Formula & Symmetry & Case & Method & Remark & Result \\
\hline
(111) surface of silicon with every outermost atom terminated by a single hydrogen atom & - & etch step (*Si)GeH(OH)2 + HF(g) + H2O(g) → *SiH + GeHF(OH)2(g) + H2O(g) (HF breaking the last Ge-Si back bond, with H2O as the proton's relay), 1.15 nm² cell & r2SCAN+rVV10 & not checked against measurements & co-adsorption energy of both molecules before reaction (negative if bound) -1.21 eV; reaction energy (from the separated reactants to the separated products) -0.24 eV; reaction energy (from the separated reactants to the adsorbed products, before desorption) -0.96 eV; desorption energy of both gaseous products 0.72 eV \\
C on B's site beside C on N's site in free-standing monolayer h-BN & - & - & rev-vdW-DF2 & such values missed their lab check & transition level above valence band (+1/0) -0.43 eV; transition level relative to the vacuum level (+1/0) -6.40 eV \\
substitutional As on one Si site 6.1 Å below the Si-terminated CoSi$_2$(111) surface & - & - & BEEF-vdW on rescaled rev-vdW-DF2 geometries & the same calculation in rev-vdW-DF2 missed its lab check on pure metals; the thin clean slab is slightly more stable with its upper planes slid & substitution energy (As taken from gaseous AsH3 minus 3/2 H2, Si returned to solid Si) 0.11 eV \\
monoclinic (P21/c) ZrO2 with Y on 12.5% of the cation sites, Ce on 6.25% of the cation sites and compensating vacancies on 3.12% of the O sites & - & stress-free, one quasi-random Zr26Y4Ce2O62 cell & r2SCAN+rVV10 & not checked against measurements & mean optical permittivity 4.79 \\
hydroxylated (101) face of α-cristobalite SiO$_2$ with 4.9 OH nm⁻² present as single silanols & - & band of the O-H stretch of OH bonded to Si (one mode per cell) at the reacting site after the step O-SiH2I* + H2O → O-SiH2(OH)* + HI (earlier: SiH2I2 binds at O-H and loses I as HI), 1.6 nm² cell & rev-vdW-DF2 & such values missed their lab check in r2SCAN+rVV10; the product may have lower forms & harmonic wavenumber 3630 cm-1 \\
gas-phase dissociative ionization e⁻ + SiF2(OEt) → SiF2 + OEt⁺ (rearranged) + 2 e⁻ & - & - & r2SCAN-D4//ωB97X-D3(BJ) & not checked against measurements & thermochemical threshold energy at 0 K 9.40 eV \\
YAlGe & Cmcm, No. 63 & r2SCAN structure, axes a < c < b & LAK + Boltzmann transport with a constant relaxation time & the same calculation in r2SCAN missed its lab check on Hall coefficients for a constant mean free path; a component's sign depends on the scattering that is assumed; so anisotropic that a polycrystal's value can lie far from the mean & ordinary weak-field Hall coefficient at 295 K (negative if electron-like) (field along a) -0.753 ×10⁻¹⁰ m³/C; ordinary weak-field Hall coefficient at 295 K (negative if electron-like) (field along b) -3.67 ×10⁻¹⁰ m³/C; ordinary weak-field Hall coefficient at 295 K (negative if electron-like) (field along c) 7.88 ×10⁻¹⁰ m³/C; ordinary weak-field Hall coefficient at 295 K (negative if electron-like) (averaged over directions) 1.15 ×10⁻¹⁰ m³/C \\
Nb$_2$N & P$\bar{3}$1m, No. 162 & vacancy-mediated cobalt diffusion, on Nb's site, paired with a vacancy of Nb & PBEsol on r2SCAN geometries & not checked against measurements; a lower path may be missing; activation energies built on it missed their lab check & migration barrier (within the (001) plane) 2.82 eV; upper bound on the migration barrier (in all three dimensions) 3.22 eV; top of the highest hop in which the guest moves (above the lowest guest-vacancy pair) 2.16 eV \\